DFT results

- Cs3K2CeF9 [P-3m1]: r2SCAN meta-GGA mean Bader charge (Cs) 0.91 e, mean Bader charge (K) 0.88 e, mean Bader charge (Ce) 2.61 e, mean Bader charge (F) -0.79 e
- C6H6F4N2O3 [P2_1]: r²SCAN+rVV10 mean Bader charge (C) 1.17 e, mean Bader charge (H) 0.34 e, mean Bader charge (O) -1.23 e, mean Bader charge (N) -1.34 e, mean Bader charge (F) -0.68 e
- MnPd9Ti2 [P4/mmm]: r2SCAN meta-GGA mean Bader charge (Ti) 1.59 e, mean Bader charge (Mn) 0.93 e, mean Bader charge (Pd) -0.46 e
- Cu9Gd2Mn3P7 [P-6]: r2SCAN meta-GGA mean Bader charge (Gd) 1.64 e, mean Bader charge (Mn) 0.99 e, mean Bader charge (Cu) 0.18 e, mean Bader charge (P) -1.13 e
- Ca2NiSbO6 [P-1]: r²SCAN+U mean Bader charge (Ca) 1.61 e, mean Bader charge (Ni) 1.51 e, mean Bader charge (Sb) 3.02 e, mean Bader charge (O) -1.29 e
- C22H28MnN6O10S2 [P-1]: r²SCAN+rVV10 mean Bader charge (N) -1.32 e, mean Bader charge (H) 0.33 e, mean Bader charge (Mn) 1.57 e, mean Bader charge (C) 0.44 e, mean Bader charge (O) -1.29 e, mean Bader charge (S) 0.14 e
- CaCl4RbTl [I4mm]: r²SCAN+rVV10 mean Bader charge (Rb) 0.88 e, mean Bader charge (Tl) 0.79 e, mean Bader charge (Ca) 1.57 e, mean Bader charge (Cl) -0.81 e
- Au3In7La [R-3c]: r2SCAN meta-GGA mean Bader charge (La) 1.52 e, mean Bader charge (Au) -1.16 e, mean Bader charge (In) 0.28 e
- Li2Sc2PdPtAl2 [P-4m2]: r2SCAN meta-GGA mean Bader charge (Li) 0.83 e, mean Bader charge (Sc) 1.54 e, mean Bader charge (Pd) -2.62 e, mean Bader charge (Pt) -3.46 e, mean Bader charge (Al) 0.68 e
- AlCu6 [R-3]: r2SCAN meta-GGA mean Bader charge (Cu) -0.20 e, mean Bader charge (Al) 1.18 e
- O6TlUV [C2]: r2SCAN meta-GGA mean Bader charge (Tl) 0.88 e, mean Bader charge (U) 3.02 e, mean Bader charge (V) 2.25 e, mean Bader charge (O) -1.02 e
- F12TcTl2Zn3 [R-3m]: r2SCAN meta-GGA mean Bader charge (Tl) 0.91 e, mean Bader charge (Zn) 1.53 e, mean Bader charge (Tc) 2.42 e, mean Bader charge (F) -0.74 e
- Cs2F6Po [P-3m1]: r2SCAN meta-GGA mean Bader charge (Cs) 0.93 e, mean Bader charge (Po) 2.75 e, mean Bader charge (F) -0.77 e
- C10H15ClCuN2O2S [P-1]: r²SCAN+rVV10 mean Bader charge (N) -1.31 e, mean Bader charge (H) 0.11 e, mean Bader charge (Cu) 1.00 e, mean Bader charge (C) 0.31 e, mean Bader charge (O) -1.23 e, mean Bader charge (S) 0.05 e
- Ca2Ru2Ga2C [C2/m]: r2SCAN meta-GGA mean Bader charge (Ca) 1.42 e, mean Bader charge (Ru) -0.53 e, mean Bader charge (Ga) -0.37 e, mean Bader charge (C) -1.04 e
- La3NiAl3Sn2 [P-62m]: r2SCAN meta-GGA mean Bader charge (La) 1.32 e, mean Bader charge (Ni) -1.33 e, mean Bader charge (Al) 0.10 e, mean Bader charge (Sn) -1.47 e
- CuSe4Y2 [P2_1/m]: r2SCAN meta-GGA mean Bader charge (Y) 1.96 e, mean Bader charge (Cu) 0.34 e, mean Bader charge (Se) -1.07 e
- Ag5Cu2 [I4/mmm]: r2SCAN meta-GGA mean Bader charge (Cu) 0.05 e, mean Bader charge (Ag) -0.02 e
- HfLa2N4Y [P2/m]: r2SCAN meta-GGA mean Bader charge (La) 1.63 e, mean Bader charge (Y) 1.94 e, mean Bader charge (Hf) 2.29 e, mean Bader charge (N) -1.88 e
- V3ICl7 [P3m1]: r²SCAN+U+rVV10 mean Bader charge (V) 1.62 e, mean Bader charge (I) -0.42 e, mean Bader charge (Cl) -0.63 e
- Al2Ga2La [I4/mmm]: r2SCAN meta-GGA mean Bader charge (La) 1.37 e, mean Bader charge (Ga) -1.71 e, mean Bader charge (Al) 1.03 e
- Cl6Cs2Th [P-3m1]: r²SCAN+rVV10 mean Bader charge (Cs) 0.88 e, mean Bader charge (Th) 2.60 e, mean Bader charge (Cl) -0.73 e
- TcClF3 [Cmmm]: r²SCAN+rVV10 mean Bader charge (Tc) 2.10 e, mean Bader charge (Cl) -0.28 e, mean Bader charge (F) -0.61 e
- Pd9Rh4Ti11 [Cmmm]: r2SCAN meta-GGA mean Bader charge (Ti) 1.41 e, mean Bader charge (Rh) -1.31 e, mean Bader charge (Pd) -1.13 e
- Ca2Ga6Pt [P-3m1]: r2SCAN meta-GGA mean Bader charge (Ca) 1.36 e, mean Bader charge (Pt) -1.44 e, mean Bader charge (Ga) -0.21 e
- IrNiTa [Cmcm]: r2SCAN meta-GGA mean Bader charge (Ta) 1.61 e, mean Bader charge (Ni) -0.11 e, mean Bader charge (Ir) -1.50 e
- C12H10BiI3N2 [P-1]: r²SCAN+rVV10 mean Bader charge (N) -1.36 e, mean Bader charge (H) 0.08 e, mean Bader charge (C) 0.16 e, mean Bader charge (Bi) 1.38 e, mean Bader charge (I) -0.49 e
- Al3PRu4 [Pmmm]: r2SCAN meta-GGA mean Bader charge (Ru) -1.52 e, mean Bader charge (Al) 2.09 e, mean Bader charge (P) -0.19 e
- K3O7ScSi2 [P6_3/mmc]: r2SCAN meta-GGA mean Bader charge (K) 0.84 e, mean Bader charge (Sc) 2.18 e, mean Bader charge (Si) 3.31 e, mean Bader charge (O) -1.62 e
- C2H3Cl3GaN [Pnma]: r²SCAN+rVV10 mean Bader charge (Ga) 1.72 e, mean Bader charge (C) 0.56 e, mean Bader charge (N) -1.46 e, mean Bader charge (H) 0.14 e, mean Bader charge (Cl) -0.60 e
- Pd8PtTe2 [C2/m]: r2SCAN meta-GGA mean Bader charge (Pd) -0.06 e, mean Bader charge (Pt) -0.27 e, mean Bader charge (Te) 0.37 e
- Ti8BiSb2 [C2/m]: r2SCAN meta-GGA mean Bader charge (Ti) 0.59 e, mean Bader charge (Bi) -1.47 e, mean Bader charge (Sb) -1.64 e